Cr interstitial at the (111) intrinsic stacking fault in germanium (Ge) (Fd-3m) (charge q = +1, vs. its ground-state bulk site) was studied in PBEsol on rescaled r²SCAN geometries (VASP) (remark: not checked against measurements), where its site energy (1.6 Å from the fault's middle, beside 6 Ge) equals -0.018 eV.

Within HSE06 on r²SCAN geometries (VASP), interstitial Cu at the triple Shockley stacking fault (5,3) on (0001) in SiC (P63mc) (4H polytype, Zhdanov numbers counted towards the Si face, charge +1, relative to its lowest site in the bulk on the polar fault's lower-energy side) (remark: not checked against measurements; uncertain by about 0.01 eV from the potential step across the fault) is found to have a site energy (2.2 Å from the fault's middle towards the anion face, beside 4 C) of 0.116 eV and a site energy (4.7 Å from the fault's middle towards the anion face, beside 4 C) of 0.049 eV.

Within PBEsol on rescaled r²SCAN geometries (VASP), Rh_Ru at the ISF on the (111) plane in ruthenium (Ru) (Fm-3m) (relative to the bulk site) (remark: not checked against measurements) is found to have a site energy (1.1 Å from the fault's middle, in hexagonal stacking) of 0.201 eV, a site energy (3.2 Å from the fault's middle, in cubic stacking) of 0.044 eV and a site energy (5.4 Å from the fault's middle, in cubic stacking) of -0.019 eV.

Within r²SCAN (VASP), Ga on Si's site at the coherent twin boundary on (111) in Si (Fd-3m) (charge -1, relative to its site in the bulk) (remark: not checked against measurements) is found to have a site energy (1.2 Å from the fault's middle, in hexagonal stacking) of -0.024 eV, a site energy (2.0 Å from the fault's middle, in cubic stacking) of -0.003 eV, a site energy (4.3 Å from the fault's middle, in cubic stacking) of -0.001 eV, a site energy (5.1 Å from the fault's middle, in cubic stacking) of 0.002 eV and a site energy (7.5 Å from the fault's middle, in cubic stacking) of -0.001 eV.

Within PBEsol on rescaled r²SCAN geometries (VASP), thallium on a gallium site at an antiphase domain boundary lying on (110) in gallium antimonide (GaSb) (F-43m) (defect charge 0, its bulk site taken as zero) (remark: not checked against measurements) is found to have a site energy (1.0 Å from the fault's middle, beside 1 Ga and 3 Sb) of -0.065 eV and a site energy (3.3 Å from the fault's middle, beside 4 Sb) of -0.010 eV.

Within HSE06 on r²SCAN geometries (VASP), cadmium on a gallium site at an antiphase domain boundary lying on (110) in gallium phosphide (GaP) (F-43m) (boundary with a lateral offset from the ideal structure, -1 charge state, energy at its bulk site set to zero) (remark: not checked against measurements; the reference site may not be converged) is found to have a site energy (0.9 Å from the fault's middle, beside 3 P and 1 Ga) of 0.264 eV and a site energy (2.9 Å from the fault's middle, beside 4 P) of -0.163 eV.

Within r²SCAN (VASP), He interstitial at the (111) intrinsic stacking fault in aluminum antimonide (AlSb) (F-43m) (charge q = 0, vs. its ground-state bulk site) (remark: not checked against measurements) is found to have a site energy (12.9 Å from the fault's middle towards the cation face, beside 4 Sb) of 0.187 eV.

Within PBEsol on rescaled r²SCAN geometries (VASP), Ga_In at the ISF on the (111) plane in indium arsenide (InAs) (F-43m) (defect charge 0, its bulk site taken as zero) (remark: not checked against measurements) is found to have a site energy (0.4 Å from the fault's middle towards the cation face, in hexagonal stacking) of 0.017 eV, a site energy (3.1 Å from the fault's middle towards the anion face, in hexagonal stacking) of 0.017 eV and a site energy (4.0 Å from the fault's middle towards the cation face, in cubic stacking) of 0.000 eV.

Within RPBE on rescaled r²SCAN geometries (VASP), W on Sc's site at the coherent twin boundary on (111) in Al3Sc (Pm-3m) (a mirror twin, relative to its site in the bulk) (remark: not checked against measurements; the reference site may not be converged) is found to have a site energy (0.0 Å from the fault's middle, beside 12 Al) of 0.025 eV and a site energy (2.3 Å from the fault's middle, beside 12 Al) of -0.101 eV.

Within PBEsol on rescaled r²SCAN geometries (VASP), thallium on a gallium site at an antiphase domain boundary lying on (110) in gallium arsenide (GaAs) (F-43m) (boundary with a lateral offset from the ideal structure, 0 charge state, energy at its bulk site set to zero) (remark: not checked against measurements; the reference site may not be converged) is found to have a site energy (0.9 Å from the fault's middle, beside 1 Ga and 3 As) of -0.166 eV and a site energy (3.0 Å from the fault's middle, beside 4 As) of -0.074 eV.

S_P at the ISF on the (111) plane in aluminum phosphide (AlP) (F-43m) (net charge +1, measured from its energy in the bulk on whichever side of the polar fault is lower in energy) was studied in r²SCAN (VASP) (remark: not checked against measurements; uncertain by about 0.005 eV from the potential step across the fault), where its site energy (0.4 Å from the fault's middle towards the anion face, in hexagonal stacking) equals 0.043 eV, its site energy (2.8 Å from the fault's middle towards the cation face, in hexagonal stacking) equals 0.008 eV, its site energy (3.6 Å from the fault's middle towards the anion face, in cubic stacking) equals 0.070 eV, its site energy (5.9 Å from the fault's middle towards the cation face, in cubic stacking) equals 0.001 eV and its site energy (9.9 Å from the fault's middle towards the anion face, in cubic stacking) equals 0.069 eV.

Interstitial O atom at a coherent twin interface on the (111) plane of aluminum (Al) (Fm-3m) (with respect to its lowest-energy site in the bulk) was studied in RPBE on rescaled r²SCAN geometries (VASP) (remark: not checked against measurements), where its site energy (1.7 Å from the fault's middle, beside 4 Al) equals -0.006 eV.